[r2SCAN+rVV10 on rescaled rev-vdW-DF2 geometries] O adsorbed on Ni/Si-terminated NiSi(111), axes b < a < c, 1.3 O atoms/nm², most stable site (remark: the same calculation in rev-vdW-DF2 missed its lab check on pure metals): O adsorption energy E_ads referenced to gas-phase H2O minus H2 (negative values are exothermic) = -1.45 eV
[r2SCAN+rVV10] isolated Cu adatom on Ta(110) under 3% biaxial tensile strain: shortest distance to an Ta atom at the transition state of the lowest-barrier hop = 2.51 Å, transition-state height above the clean surface's topmost atom, for the lowest-barrier hop = 1.96 Å, Bader charge in the transition state (TS) of the easiest hop = -0.45 e, adatom local spin magnetic moment, magnitude, by Hirshfeld analysis at the saddle of the minimum-barrier hop = 0.00 μB
[ωB97M-V without VV10//ωB97X-D3(BJ)] gaseous CF3OCH3, name: methyl trifluoromethyl ether: permanent dipole moment (PDM) = 2.48 D, mean electronic polarisability at zero frequency = 5.13 Å³
[PBEsol (partly with r2SCAN force constants) + T-matrix and Boltzmann transport] cubic diamond (carbon), Br_C, q = +1, no scattering by free electrons or holes (remark: the same calculation in r2SCAN missed its lab check on dopants that give free carriers; rough, as it's largely extrapolated to long waves; from a small supercell, whose images affect the defect strongly; the force constants are rough): phononic thermal conductivity at room temperature with 1 × 10²¹ defects per cubic centimetre = 119 W m⁻¹ K⁻¹
[RPBE] YAu2Si2 (space group I4/mmm, #139) (remark: not checked against measurements): ρλ along the a axis at constant λ = 18.2 ×10⁻¹⁶ Ω m², ρλ along the c axis at constant λ = 15.1 ×10⁻¹⁶ Ω m², ρλ averaged over directions at constant λ = 17.0 ×10⁻¹⁶ Ω m²
[rev-vdW-DF2//r2SCAN+rVV10] clean silicon (001) 2×1 surface with SB steps of the rebonded type, reaction SiCl2(g) → SiCl2* (addition to dangling bonds; the Si atom bridges the two sites) at the two atoms of the upper terrace's last dimer (bare Si and bare Si), 4.73 nm² simulation cell (remark: not checked against measurements; the steps were kept buckled, though a level form with spins is lower in some methods): E(product) − E(separated reactants) = -2.24 eV
[r2SCAN-D4//ωB97X-D3(BJ)] gas-phase dissociative ionization e⁻ + InMe2(OtBu) → InMe2⁺ + OtBu + 2 e⁻ (remark: not checked against measurements): thermochemical threshold at 0 K = 9.16 eV
[r2SCAN + dilute-defect thermodynamics] Al3Li (space group Pm-3m, #221), Al_Li (remark: not checked against measurements): effective defect formation energy in the stoichiometric compound at low temperature = 0.25 eV
[RPBE-D3//r2SCAN+rVV10] AlMe3 adsorbed on fluorinated bixbyite In2O3(111), with 10.1 F per nm², coverage 0.56 per nm², reacted: split into AlCH3 (on F) and C2H6 (unbound), 2 Al-C bonds opened and 1 C-C bond formed (remark: not checked against measurements; electrons probably enter the slab's conduction band, so it's sensitive to the cell and method; one of several forms of this termination; counts from the monomer, though the vapour can be largely dimers; other products may be lower): reactive adsorption energy from the gas (negative if exothermic) = -4.95 eV
[r2SCAN ΔSCF on r2SCAN+rVV10 geometries] 0.5 ML O(3-fold hollow)/Mo(110)-(2×1), Cl atom (in Cl4Mo; bonded to Mo; one of 2 alike) of reacted MoCl5 (split into Cl4Mo (on Mo and O) and Cl (on Mo)), coverage 0.89 × 10¹⁴ cm⁻² (remark: not checked against measurements; other products may be lower): chemical shift of the chlorine 2p3/2 binding energy relative to chlorine bonded to hydrogen in HCl vapour, corrected by adding the work function of the adsorbate-free surface = -4.92 eV, initial-state component of the Cl 2p3/2 binding energy shift with respect to Cl bound to H in gaseous HCl, vacuum-referenced by adding the adsorbate-free surface's work function = -0.82 eV, final-state relaxation contribution to the Cl 2p3/2 chemical shift from chlorine bonded to hydrogen in the free HCl molecule, vacuum-referenced by adding the adsorbate-free surface's work function = -4.10 eV
[r2SCAN ΔSCF] amorphous HfO2 layer between (001)-oriented TiN electrodes, O atom (bonded to 2 Hf at 1.98 to 2.04 Å and 1 Ti at 2.22 Å; 2.2 Å into the amorphous HfO2 from the electrode's outer plane) in a stack (remark: atoms' shifts narrowly missed their lab check; one small model of the interface; the stack has a lower, rebuilt form; the oxide's binding energies are probably too high): O 1s BE (vs. E_F, calibrated to one measured line) = 531.03 eV
[r2SCAN ΔSCF on r2SCAN+rVV10 geometries] bare α-Al2O3(0001), C atom (in C9H24HfN3; bonded to 2 H, N and C; C-N 1.46 Å, C-C 1.52 Å) of the adsorbed product of the step Hf(NEtMe)4 → Hf(NEtMe)3* + NEtMe*, coverage 0.73 per nm² (remark: not checked against measurements; the product may have lower forms): E_B(C 1s) − E_B(C 1s of C bonded to 2 H, N and C in gas-phase Hf(NEtMe)4) = -0.84 eV, initial-state part of the C 1s shift (relative to C bonded to 2 H, N and C in gaseous Hf(NEtMe)4) = -0.03 eV, final-state (screening) part of the C 1s shift (relative to C bonded to 2 H, N and C in gaseous Hf(NEtMe)4) = -0.81 eV
[r²SCAN] amorphous In-Ga-Zn oxide (In:Ga:Zn = 5:1:6), H atom (of a hydroxyl; nearest O at 0.970 and 2.22 Å; its O has Zn at 2.05 Å (which has 4 O), In at 2.37 Å (5 O), In at 2.41 Å (6 O)) at interstitial H (charge -1; as a hydroxyl; nearest metals Zn at 2.4 Å, Zn at 2.5 Å, In at 2.6 Å, In at 2.6 Å and In at 3.1 Å) (remark: such values missed their lab check, which had only other elements; a learned potential made the glass; it may ionize in a larger cell; metals trap two of the electrons, and in HSE06 such forms are almost never as stable as charge +1; includes a lasting rearrangement of the glass): nuclear quadrupole coupling constant C_Q of ²H = 0.291 MHz, asymmetry η_Q of the quadrupole coupling tensor = 0.04
[r²SCAN] low-density amorphous structure of InGaZnO4 at 4.75 grams per cubic centimetre, Ga atom (bonded to 4 O at 1.80 to 1.88 Å) (the higher in coupling of 2 such), melt-quench model no. 4, without defects (remark: such values missed their lab check; a learned potential made the glass): C_Q(⁷¹Ga) = -15.9 MHz, asymmetry η_Q of the quadrupole coupling tensor = 0.72
[ωB97X-D3(BJ)] pre-reaction complex of the gas-phase protolysis InCl3 + HCOOH → In(HCOO)Cl2 + HCl, multiplicity = 1: distance between the H and Cl atoms that become bonded in the reaction = 2.06 Å, Mayer bond order of the new H–Cl bond made by the reaction = 0.17
[B2GP-PLYP-D3(BJ)//ωB97X-D3(BJ)] gas-phase electron-impact dissociative ionization e + CF3CH2I → CH2ICF2⁺ + F + 2e, parent molecule: 1,1,1-trifluoro-2-iodoethane (remark: this method's mean absolute error is over its lab check's limit): thermochemical threshold at 0 K = 12.83 eV
[harmonic transition-state theory on r2SCAN+rVV10//rev-vdW-DF2] CH3CH(CH)NCHCNC(CH2)CH2 + O → CH3CH(C)NCHCNC(CH2)CH2 + OH reaction with all species adsorbed on Ni(111) (remark: the same calculation in rev-vdW-DF2 missed its lab check on barriers; its magnetic state may differ from rev-vdW-DF2's): log10 of the forward rate constant in site⁻¹ s⁻¹ at 200 °C and unit coverages = -1.0, log10 of the forward rate constant in site⁻¹ s⁻¹ at 300 °C and unit coverages = 1.5, log10 of the forward rate constant in site⁻¹ s⁻¹ at 400 °C and unit coverages = 3.3, log10 k_b (s⁻¹ per site, unit coverages) at 300 °C = 2.0
[B2GP-PLYP-D3(BJ)//ωB97X-D3(BJ)] gas-phase dissociative electron attachment e⁻ + ZrCp(NH2) → ZrCp + NH2⁻ (remark: not checked against measurements; a ground state's spin is unsure): thermochemical threshold at 0 K = 3.88 eV
[r2SCAN ΔSCF] alpha-quartz SiO2 (space group P3221), F on O's site, charge -1, atom: O with 2 Si at 1.59 to 1.74 Å, 2.4 Å from the defect (remark: such values missed their lab check): binding-energy shift of the O 1s photoemission peak from its position in the defect-free material = -2.25 eV, O 1s initial-state CLS vs. defect-free bulk = -1.86 eV, final-state relaxation contribution to the O 1s BE shift from the perfect-lattice value = -0.39 eV
[harmonic transition-state theory on r2SCAN+rVV10//rev-vdW-DF2] surface reaction Al(N(CH3)2)(acac)(ads) → Al(N(CH3)2)(ads) + acac(ads) on NiAl(110) with Al/Ni termination, acac: acetylacetonate (remark: the same calculation in rev-vdW-DF2 missed its lab check on barriers): decadic logarithm of the forward rate coefficient in s⁻¹ at 200 °C = -6.4, decadic logarithm of the forward rate coefficient in s⁻¹ at 300 °C = -2.6, decadic logarithm of the forward rate coefficient in s⁻¹ at 400 °C = 0.0, log10 k_b (s⁻¹ per site, unit coverages) at 300 °C = 8.8
[PW6B95-D3(BJ)//ωB97X-D3(BJ)] the reactant complex of the gas-phase protolysis NbCl5 + CH3CH(CH3)OH → Nb(CH3CH(CH3)O)Cl4 + HCl, singlet (remark: not checked against measurements): ΔH(298 K) relative to separated reactants = -84.9 kJ mol⁻¹
[rev-vdW-DF2] the reaction Al(CH3)3F* → Al(CH3)3* + F* on Al-terminated RuAl(100) precovered with 16.7 F per nm², 1.07 nm² cell (remark: this method missed its lab check on clean surfaces' barriers; the surface itself rearranges; an adsorbed state may be short-lived; the barrier may be far too high, as the path may not begin at the reactant's lowest pose; the saddle has no imaginary mode on a rigid slab; the layer rearranges into a higher form than its reference, and a lower one may exist; the search may have missed a lower arrangement of the layer): E_TS − E_IS, with the adsorbed reactant as initial state = 0.68 eV, reverse activation barrier from the separately adsorbed products = 0.59 eV
[r2SCAN+rVV10] coherently strained Co on V(110) (remark: this method missed its lab check on wetting; the program warned about an electronic state; the slab's magnetism may be an artefact): average energy per atom to desorb the whole first monolayer as free atoms = 5.13 eV
[transition-state theory on r2SCAN-D4//PBE0-D3(BJ)] gas-phase reaction HfCl3(NiPr2) → HfHCl3 + iPrN=CMe2 (remark: not checked against measurements; the saddle lies below the separated products): log10 of the HPL rate constant k∞ in s⁻¹ at 200 °C = -5.3, log10 of the HPL rate constant k∞ in s⁻¹ at 300 °C = -2.0, log10 of the HPL rate constant k∞ in s⁻¹ at 400 °C = 0.4
[optB88-vdW//rev-vdW-DF2] the reaction CH2C(O)CCO* → CHC(O)CCO* + H* on Ir(211) (remark: the same calculation in rev-vdW-DF2 missed its lab check): E_TS − E_IS, with the adsorbed reactant as initial state = 0.67 eV
[r2SCAN ΔSCF on r2SCAN+rVV10 geometries] Ru(0001) with one hcp-bound O atom per four top-layer Ru atoms (2×2 periodicity), B atom (bonded to 3 Cl, and to Ru of the surface) of intact adsorbed BCl3, coverage 0.99 × 10¹⁴ cm⁻² (remark: its lab check passed, but had no case like this; at best metastable, as a reacted form is lower): B 1s BE (vs. E_F, one-point calibration to experiment) = 190.91 eV
[DFT-LDA] antiparallel bilayer of WS2 in AbA BaB stacking, site order: bottom to top, uppercase = anion (remark: not checked against measurements): vertical distance between the nearest atomic planes of adjacent layers = 2.947 Å, interlayer shear mode frequency in the rigid-layer approximation = 20.1 1/cm, interlayer breathing frequency ω_LB in the rigid-layer model = 31.8 1/cm
[r2SCAN+rVV10] La,Ta-codoped polar orthorhombic Hf0.5Zr0.5O2 (Pca2₁) with 6.25% La and 6.25% Ta on the cation sites, single-domain (001) epitaxial film at -2% in-plane biaxial strain, single Hf14Zr14La2Ta2O64 SQS, 1 ∥ long axis, 3 ∥ polarization defined relative to the fluorite phase (remark: not checked against measurements): piezoelectric stress constant e33 = -1.09 C/m², piezoelectric stress constant e31 = -0.98 C/m², piezoelectric stress constant e32 = -1.55 C/m², piezoelectric stress constant e15 = -0.03 C/m², piezoelectric stress constant e24 = 0.91 C/m²
[r2SCAN-D4//ωB97X-D3(BJ)] gas-phase dissociative electron attachment e⁻ + C6H5I → Ph + I⁻, parent molecule: iodobenzene (remark: not checked against measurements): thermochemical threshold at 0 K = -0.29 eV
[r2SCAN-D4//ωB97X-D3(BJ)] AsOCl⁻ formation by electron attachment to gas-phase AsO2Cl with loss of a neutral oxygen atom (remark: not checked against measurements): thermochemical threshold at 0 K = 1.17 eV
[HSE06+rVV10 on r2SCAN+rVV10 geometries] Ag single atom + V_Se(top) in free-standing InSe monolayer (remark: not checked against measurements): activation energy for passing through the sheet from above, starting from the landing site = 1.35 eV, through-sheet diffusion barrier from below, starting at the landing site = 0.75 eV
[CCSD(T) with measured sublimation enthalpies and rev-vdW-DF2's formation energy of the solid] the reaction 1/2 [RhCl(PF3)2]2(g) + 3/2 [Al(CH3)2Cl]2(g) + 2 H2(g) → RhAl(s) + 2 Al(CH3)Cl2(g) + 2 PF3(g) + 4 CH4(g): reaction enthalpy at 298 K = -2.44 eV